Crystal & Space group & System & Method & Remark & Result \\
\hline
GeSi$_5$(0001) surface & R32 & hydrogen-terminated film, 12.7 Å thick & SCAN & doubtful: it includes the strain energy of another functional's geometry & surface formation energy with respect to the bulk and H$_2$ molecules 0.159 J/m² \\
Ti3Co4Cu & R-3m & neutral Co vacancy (next to 6 Co, 1 Cu and 7 Ti), 32-atom cell & mBEEF & - & D(E) averaged from about 0.4 eV below to about 0.4 eV above E$_F$ 0.620 states/eV per atom \\
trigonal Na3InCl6 & P-31c & Te substituting for Cl, 1 in 24 & PBEsol & - & substitutional energy 3.22 eV \\
Au$_4$In$_3$Sn$_3$ & P3m1 & point defect Cu$_{\mathrm{Au}}$ (site 1 of 4), 1-in-12 replacement & optB88-vdW & - & D(E) averaged from about 0.4 eV below to about 0.4 eV above E$_F$ 0.367 states/eV per atom \\